Calculated properties

compound; system; functional; remark; theoretical gap between the doped cell's filled and empty bands (at the sampled k-points) [eV]
In₂O₃ (Ia-3) doped on In sites at an atomic ratio Tl/(Tl + In) = 6.25% (1.9×10²¹ cm⁻³); periodic array of neutral dopants, site beside 6 O, at the undoped r2SCAN lattice, site symmetry 2, no spin-orbit coupling; HSE06 on r2SCAN geometries; "not checked against measurements; another form is close in energy, and other methods may prefer it; other states lie between the host-like edges"; 2.346
In2O3 (Ia-3) with Sc on 6.25% of the In sites (1.9×10²¹ cm⁻³); periodic array of neutral dopants, site beside 6 O, at the undoped r2SCAN lattice, site symmetry 2, no spin-orbit coupling; r2SCAN meta-GGA; "not checked against measurements; another form is close in energy, and other methods may prefer it"; 1.812
InGaZnO₄:Ce (R3m, 25% substitution on the In site, [Ce] = 3.1×10²¹ cm⁻³); crystal with Ga and Zn in separate layers, periodic array of neutral dopants, at the undoped r2SCAN lattice, no spin-orbit coupling; HSE06 on r2SCAN geometries; "not checked against measurements; other states lie between the host-like edges"; 0.275
4H-SiC (P63mc) with Sn on 1.56% of the Si sites (7.6×10²⁰ cm⁻³); periodic array of neutral dopants, site beside 4 C (hexagonal), at the undoped r2SCAN lattice, site symmetry 3m, no spin-orbit coupling; LAK on r2SCAN geometries; "not checked against measurements; another form is close in energy, and other methods may prefer it"; 2.981
C-doped SiGe (F-43m, 7.3×10²⁰ cm⁻³, 3.12% of Si sites substituted); ordered alloy, periodic array of neutral dopants, at the undoped r2SCAN lattice, no spin-orbit coupling; r2SCAN meta-GGA; "not checked against measurements; other states lie between the host-like edges"; 0.561
Ge (Fd-3m) with Sn on 1.56% of the Ge sites (6.8×10²⁰ cm⁻³); periodic array of neutral dopants, at the undoped r2SCAN lattice, no spin-orbit coupling, conduction band edge taken at L; HSE06 on r2SCAN geometries; "not checked against measurements; other states lie between the host-like edges"; 0.660
InGaZnO₄:Se (R3m, 2.78% substitution on the O site, [Se] = 1.4×10²¹ cm⁻³); crystal with Ga and Zn in separate layers, periodic array of neutral dopants, site beside 1 Ga and 3 Zn, at the undoped r2SCAN lattice, site symmetry m, no spin-orbit coupling; LAK on r2SCAN geometries; "not checked against measurements; another form is close in energy, and other methods may prefer it"; 1.590
Mo-substituted beta-Ga₂O₃ (C2/m, Ga-site fraction 1.67%, dopant concentration 6.3×10²⁰ cm⁻³); periodic array of neutral dopants, site beside 6 O, at the undoped r2SCAN lattice, no spin-orbit coupling; TASK on r2SCAN geometries; "not checked against measurements; other states lie between the host-like edges"; 1.264
4H-SiC (P63mc) with Sn on 6.25% of the Si sites (3.0×10²¹ cm⁻³); periodic array of neutral dopants, site beside 4 C (hexagonal), at the undoped r2SCAN lattice, site symmetry 3m, no spin-orbit coupling; TASK on r2SCAN geometries; "not checked against measurements; another form is close in energy, and other methods may prefer it; other states lie between the host-like edges"; 2.730
4H-SiC (P63mc) with Ge on 2.08% of the C sites (1.0×10²¹ cm⁻³); periodic array of neutral dopants, site beside 4 Si (quasi-cubic), at the undoped r2SCAN lattice, site symmetry 3m, no spin-orbit coupling; HSE06 on r2SCAN geometries; "not checked against measurements; another form is close in energy, and other methods may prefer it; other states lie between the host-like edges"; 2.704
P-4m2 phase of Si₃Ge with carbon substituted for 0.694% of its silicon atoms (2.5×10²⁰ dopants per cm³); ordered alloy, periodic array of neutral dopants, site beside 4 Si, at the undoped r2SCAN lattice, site symmetry -42m, no spin-orbit coupling; r2SCAN meta-GGA; "not checked against measurements; another form is close in energy, and other methods may prefer it"; 0.544
W-substituted β-Ga₂O₃ (C2/m, W on Ga sites, W/(W+Ga) = 8.33 at.%, 3.2×10²¹ cm⁻³); periodic array of neutral dopants, site beside 6 O, at the undoped r2SCAN lattice, site symmetry m, no spin-orbit coupling; HSE06 on r2SCAN geometries; "not checked against measurements; other states lie between the host-like edges"; 0.610